Ge4SSe3 (Pm), -2.25% uniaxial strain along [010] by rev-vdW-DF2 -> largest Ge–ligand distance in the first coordination shell 2.614 angstrom, mean transverse strain ε_trans 1.059 %
trigonal Cs2Bi2Fe2O7 (P-3m1) by PBE+U -> cell parameter a 6.123 angstrom, unit cell dimension c 9.127 angstrom
hexagonal Sc2Ni2N3Cl3 (P-6m2) by PW91 -> net magnetic moment μ 0.22 μB/atom
cubic LiCdF3 (Pm-3m) by DFT (PBE) -> crystal density 5.587 g/cm³, avg. NN distance r_NN 2.026 angstrom, cell parameter a 3.742 angstrom, average distance from the Cd site to its 12 nearest neighbors 2.646 angstrom
monoclinic ordered In0.2Ga0.4Al0.4P (Cm) by HSE06@PBE -> calculated band gap E_g 2.21 eV
tetragonal LiHg6Cd (P4/mmm) by LAK -> near-Fermi-level density of states (DOS, window half-width ≈ 0.2 eV) 0.290 states/eV per atom
rock-salt NaCl, +2% uniaxial strain along [001] by DFT-LDA -> energy difference ΔE with respect to the unstrained lattice 1.645 meV atom⁻¹, uniaxial tensile stress (negative in compression) 1.223 GPa
TiSiO4 (Cmmm) by revPBE -> V/N 9.6 Å3/atom
orthorhombic ordered Si0.5Ge0.5 (Imm2), -0.5% biaxial strain in the (001) plane by DFT (PBE) -> V/N 23.2 Å3/atom
orthorhombic CoPd3Ni2 (Amm2), +2% biaxial strain in the (001) plane by DFT (PBEsol) -> net magnetic moment μ 0.73 μB/atom
orthorhombic Fe3NiB2 (Fmm2), -2% uniaxial strain along [001] by MACE-MPA-0 (machine-learned potential) -> energy difference ΔE with respect to the unstrained lattice 4.074 meV atom⁻¹, uniaxial tensile stress (negative in compression) -7.346 GPa
tetragonal ordered Ba0.5Sr0.5TiO3 (P4mm) by PET-OMAD-S (machine-learned potential) -> V/N 12.2 Å3/atom
orthorhombic TaVO4 (Cmmm) by MACE-MPA-0 (machine-learned potential) -> V/N 11.6 Å3/atom
rhombohedral ordered YSc0.5Al0.5N2 (R3m) by DFT (PBEsol) -> formation energy per atom -1.66 eV per atom
rhombohedral VNbC2 (R-3m) by DFT-LDA -> near-Fermi-level density of states (DOS, window half-width ≈ 0.2 eV) 0.511 states/eV per atom
hexagonal ordered Ge0.5Si0.5O2 (P63), on the lattice of SnSiO4 by DFT (PBE) -> avg. NN distance r_NN 1.670 angstrom, average distance from the Ge site to its 4 nearest neighbors 1.773 angstrom